DFT results

## a Si dangling bond (backed by three O) near the interface of SiO2 on Si(001), 3.1 Å into the amorphous SiO2 from interface 1, total charge 0, reaction: Si• + NH3 → Si-NH2 + H
HISS + transition-state theory with a kT/h prefactor results
remark: one path at one site in one model; the bonds that change differ from those named; the products have a lower arrangement; not checked against measurements
log10 of the zero-point-corrected reverse rate per second (at 125 °C): 6.6
log10 of the zero-point-corrected reverse rate per second (at 400 °C): 9.4

## Ga dangling bond with two As and one O back-bond near the Al2O3/cation-terminated In0.5Ga0.5As(001) interface, 0.5 Å into the In0.5Ga0.5As from interface 1, the upper cation-terminated (001) face of In0.5Ga0.5As against Al2O3, total charge 0, reaction: among the atoms of Ga• + HCl, a step that breaks As-In, In-O, O-Al and Cl-H and forms In-O, In-Cl, Ga-H and Al-O
HSE06 + transition-state theory with a kT/h prefactor results
remark: one path at one site in one model; a more direct path may be much lower; not checked against measurements
log10 of the zero-point-corrected reverse rate per second (at 125 °C): 4.8
log10 of the zero-point-corrected reverse rate per second (at 400 °C): 8.3

## dangling bond of O3≡Ge• type near the Ge(001)/GeO2 interface, 3.7 Å into the amorphous GeO2 from interface 2, total charge 0, reaction: Ge• + H2O → Ge-OH + H
r2SCAN + transition-state theory with a kT/h prefactor results
remark: one path at one site in one model; the released atom ends up bonded, not free; not checked against measurements
log10 of the zero-point-corrected reverse rate per second (at 125 °C): -5.7
log10 of the zero-point-corrected reverse rate per second (at 400 °C): 2.1

## twofold-coordinated N with a dangling bond (bonded to two Si) near the Si3N4/Si(001) interface, 1.6 Å into the amorphous Si3N4 from interface 1, total charge +1, reaction: N-H → bare N + H in a nearby bond
HISS + transition-state theory with a kT/h prefactor results
remark: one path at one site in one model; the bonds that change differ from those named; the products have a lower arrangement; a carrier stays in the bands, so the reacting atoms have another charge; not checked against measurements
log10 of the zero-point-corrected reverse rate per second (at 125 °C): 4.9
log10 of the zero-point-corrected reverse rate per second (at 400 °C): 8.4

## near-interface indium dangling bond (backed by two phosphorus atoms and one oxygen atom) in a stack of Al2O3 on indium-terminated InP(001), 0.4 Å into the InP from interface 2, the lower cation-terminated (001) face of InP against Al2O3, total charge 0, reaction: In-H + H′2 → In-H′ + HH′
r2SCAN + transition-state theory with a kT/h prefactor results
remark: one path at one site in one model; the products have a lower arrangement; not checked against measurements
log10 of the zero-point-corrected reverse rate per second (at 125 °C): 8.2
log10 of the zero-point-corrected reverse rate per second (at 400 °C): 10.4

## an O vacancy near the interface of amorphous ZrO2 on amorphous Al2O3, 0.1 Å into the amorphous Al2O3 from interface 1, total charge +2, reaction: H in the O vacancy + H on a nearby anion → the vacancy + H2
HSE06 + transition-state theory with a kT/h prefactor results
remark: one path at one site in one model; the vacancy has moved by the end; may include a change elsewhere in the stack; not checked against measurements
log10 of the zero-point-corrected reverse rate per second (at 125 °C): -1.5
log10 of the zero-point-corrected reverse rate per second (at 400 °C): 4.6

## an N dangling bond (backed by two Si) near the interface of Si2N2O on Si(001), 3.2 Å into the amorphous Si2N2O from interface 2, total charge 0, reaction: N• + H2 → N-H + H
r2SCAN + transition-state theory with a kT/h prefactor results
remark: one path at one site in one model; only one step of a longer route, starting from an intermediate; not checked against measurements
log10 of the zero-point-corrected reverse rate per second (at 125 °C): 5.4
log10 of the zero-point-corrected reverse rate per second (at 400 °C): 8.7